{"formula": "LiTi2N3", "sg": "Immm", "case": "(103) surface", "xc": "r²SCAN", "surface energy per unit area [J/m²]": 1.24}
{"formula": "(001) MoReAl2Si2 surface", "sg": "P4mm", "xc": "r²SCAN", "surface energy per unit area [J/m²]": 1.71}
{"formula": "(101) Mg5Ag2Sb4 surface", "sg": "P-42m", "xc": "r²SCAN", "surface energy per unit area [J/m²]": 0.46}
{"formula": "(01-18) paraelectric LiNbO3 surface", "xc": "r²SCAN", "surface energy per unit area [J/m²]": 0.92}